Bi2ZrHf3As2 (P3m1, trigonal); DFT (PBEsol); cell volume per atom: 22.0 Å³ per atom
Cu2BaO2 (I41/amd, tetragonal), cadmium-on-copper substitution, sublattice concentration 1/12; optB86b-vdW; cell spin magnetic moment: 0.904 μ_B; highest spin moment of any atom: 0.137 μ_B
CdS (P42/mnm), (110) surface, 7.5 Å film; r2SCAN meta-GGA; average nearest-neighbour interatomic distance: 2.396 angstrom; film thickness t from the outermost nuclear positions: 6.490 angstrom; minimum distance between any two atoms: 2.367 angstrom
Tl2GeF6 (P-3m1, trigonal), (11-20) facet, film thickness 5.8 Å; DFT-LDA; computed band gap: 4.84 eV
Na6OTe2 (P-3m1, trigonal); DFT (PBEsol); ΔE_f: -1.00 eV per atom
Hf3Zr9Mo3C13F2 (P1), far pair; r2SCAN+SOC (remark: doubtful: it includes the strain energy of another functional's geometry); pair association energy (negative favors association): -0.734 eV
wurtzite ZnS; HSE06 hybrid DFT; computed widest band gap in the vicinity of the Fermi level: 3.444 eV; computed energy gap between occupied and unoccupied states: 3.444 eV; vs lab value: band gap 3.91 eV (2H, 2 K, gap at Gamma)
Sn4Au3AgLa2 (P-4m2, tetragonal), neutral missing gold atom (4-fold site), 30 atoms per supercell, pure elements as reference; r2SCAN meta-GGA; defect formation energy: 1.15 eV